Computed values

Ca<sub>2</sub>LuWO<sub>6</sub> (C2/m, monoclinic) was studied in DFT-HSE06 (remark: doubtful: the cells may be in different spin or electronic states, so their differences needn't come from the stated change), where its density of electronic states g(E) within roughly 0.2 eV on either side of the Fermi level equals 0.249 states/eV per atom.
In<sub>2</sub>GaBBi<sub>2</sub>Sb<sub>2</sub> (Pmm2, orthorhombic) was studied in PET-OMAD-S (machine-learned potential), where its enthalpy of formation equals 0.23 eV atom⁻¹.
Within DFT-PBEsol, Sn<sub>5</sub>GeSi<sub>3</sub>C (Cm, monoclinic) (at a pressure of 1.5 GPa) is found to have a volume of 24.1 Å3/atom.
Within revTPSS, Ba<sub>2</sub>CuAl<sub>7</sub> (P-4m2, tetragonal) is found to have a theoretical E<sub>g</sub> of 0.00 eV.